DFT results

| formula | space group | experimental value | theory | remark | result |
|---|---|---|---|---|---|
| rhombohedral SrNiF₆ (11-20) with a tetragonal TeO₂ (101) overlayer | - | - | r2SCAN+rVV10 with HSE06 band edges | - | valence offset (film less substrate) 2.51 eV; conduction offset (film less substrate) 2.80 eV |
| cubic SiGe (110) with a SiO₂ (100) (P4₁2₁2) overlayer | - | - | r2SCAN+rVV10 with HSE06 band edges | - | valence offset (film less substrate) -4.04 eV; conduction offset (film less substrate) 2.51 eV |
| orthorhombic SrNbO₃ (010) on an orthorhombic YGe₃ (010) substrate | - | - | r2SCAN+rVV10 | - | work of separation 3.06 J/m²; shortest distance across 2.35 Å; contact potential -0.855 eV |
| hexagonal MoSe₂ (0001) on a rhombohedral InF₃ (01-12) substrate | - | - | r2SCAN+rVV10 | - | work of separation 0.313 J/m²; shortest distance across 3.03 Å; interface dipole -0.339 eV |
| a-B₂O₃/GaN interface | - | - | r2SCAN with hybrid band edges | a learned potential made the glass; this method failed a lab check: barrier for electrons | electron barrier 4.69 eV |
| I4/mcm W5Si3(100) on 4H SiC(10-10) | - | - | r2SCAN+rVV10 | - | shortest distance across 2.01 Å; interface dipole -0.564 eV |
| SrCo2O4 | Pnma | - | DFT (PBEsol) | - | formation energy -1.6 eV/atom |
| fcc Ag (111) on a monoclinic Nb₂Se₃ (10-1) substrate, lattice match 2 | - | - | r2SCAN+rVV10 | - | work of separation 0.952 J/m²; shortest distance across 2.66 Å; contact potential -0.274 eV |
| B₄C | P2₁/m, monoclinic | B4C (R-3m): band gap 2.09 eV (boron carbide, exact stoichiometry not stated; later revised value) | r2SCAN+rVV10 | - | calculated band gap 3.2 eV |
| tetragonal CoGa₃ (111) on a zinc-blende ZnTe (111)B substrate, lattice match 3 | - | - | r2SCAN+rVV10 | this method failed a lab check: work of separation | work of separation 1.13 J/m² |
| cubic KMgF₃ (110) on a rutile CoF₂ (100) substrate | - | - | r2SCAN+rVV10 | - | work of separation 1.27 J/m²; shortest distance across 1.97 Å; interface dipole -0.512 eV |
| Pca21 HfO2(100) on P43212 ZnP2(001) | - | - | r2SCAN+rVV10 | - | work of separation 0.958 J/m²; shortest distance across 2.03 Å; interface dipole 0.261 eV |
| Cm ScAl3N4(010) [wurtzite (11-20)] on C2/c Nb2O5(100) | - | - | r2SCAN+rVV10 | - | work of separation 2.60 J/m²; shortest distance across 1.83 Å; interface dipole -2.03 eV |
| cubic Lu₂O₃ (100) with a rock-salt KF (100) overlayer | - | - | r2SCAN+rVV10 with HSE06 band edges | - | valence offset (film less substrate) -2.71 eV; conduction offset (film less substrate) -0.0236 eV |
| P63/mmc Ti(0001) on P63/mmc BaAgSb(10-10) | - | - | r2SCAN+rVV10 | this method failed a lab check: work of separation | work of separation 2.24 J/m² |
| cubic NaBr (110) on a cubic RbGeI₃ (110) substrate, lattice match 2 | - | - | r2SCAN+rVV10 | - | work of separation 0.210 J/m²; shortest distance across 3.16 Å; interface dipole -0.0119 eV |
| film of Ni₃Si on SiGe (001) | - | - | r2SCAN meta-GGA | - | interface energy 1.04 J/m² |
| cubic Ir (111) on a trigonal CaMg₂N₂ (0001) substrate | - | - | r2SCAN+rVV10 | - | shortest distance across 1.93 Å; interface dipole 2.63 eV |
| LiTa₆C₆F₂ | P-4m2, tetragonal | - | DFT (PBEsol) | - | volume 11 Å³/atom |
| InSe (0001) (P6₃/mmc) with a rock-salt NaH (100) overlayer | - | - | r2SCAN+rVV10 with HSE06 band edges | - | valence offset (film less substrate) 0.494 eV; conduction offset (film less substrate) 4.27 eV |
| trigonal TiSe₂ (0001) on a tetragonal MnIr (110) substrate | - | - | r2SCAN+rVV10 | - | work of separation 1.74 J/m²; shortest distance across 2.42 Å; contact potential 0.775 eV |
| cubic ZnSe (100) on an orthorhombic InGaN₂ (100) [wurtzite (11-20)] substrate | - | - | r2SCAN+rVV10 | - | work of separation 1.55 J/m²; shortest distance across 1.92 Å; interface dipole 0.0435 eV |
| Ca₃MgHf₃ZrO₁₂ | R3, rhombohedral | - | r2SCAN meta-GGA | - | density 6.15 g/cm³; energy above competing phases 51 meV/atom; cohesive energy 6.89 eV/atom |
| cubic KCl (100) on a sillenite Bi₁₂SiO₂₀ (100) substrate | - | - | r2SCAN+rVV10 | - | work of separation 0.422 J/m²; shortest distance across 2.54 Å; interface dipole -0.456 eV |
| film of TiAl on InAs (110) | - | - | r2SCAN with HSE06 band edges | this method failed a lab check: a barrier's change between two contacts on one III–V crystal; this method failed a lab check: a barrier's change between two nitrides or other such compounds on Si or Ge | electron barrier -0.463 eV; hole barrier 0.712 eV |
| Fm-3m NaCl(100) on R-3m KBiS2(10-11) | - | - | r2SCAN+rVV10 | - | work of separation 0.218 J/m²; shortest distance across 2.99 Å; interface dipole -0.175 eV |
| a-SiO₂/(Ba,Sc)Ox/a-HfO₂ (Ba:Sc = 75:25 in the interlayer) | - | - | r2SCAN meta-GGA | a learned potential made the glass | threshold shift -1.13 V; added thickness 2.88 Å; energy per cation from its crystalline oxide -1.11 eV |
| Fm-3m Pt(110) on Ia-3 AgSbF6(110) | - | - | r2SCAN+rVV10 | - | shortest distance across 2.23 Å; interface dipole -2.53 eV |
| P63mc ZnO(10-10) on I41/amd TbVO4(110) | - | - | r2SCAN+rVV10 | - | work of separation 1.01 J/m²; shortest distance across 1.99 Å; interface dipole -0.776 eV |
| F-43m GaAs(100) on R-3m RbTmO2(0001) | - | - | r2SCAN+rVV10 | - | work of separation 0.282 J/m²; shortest distance across 3.71 Å; interface dipole 2.28 eV |
| SrPbCdO₄ | Pmc2₁, orthorhombic | - | r2SCAN meta-GGA | - | density 7.88 g/cm³; energy above competing phases 4 meV/atom; cohesive energy 4.17 eV/atom |
| Th₄Cr₂Co₂Si₆CSe₂ | I4/mmm, tetragonal | - | r2SCAN meta-GGA | - | shear modulus 79 GPa; Young's modulus 195 GPa |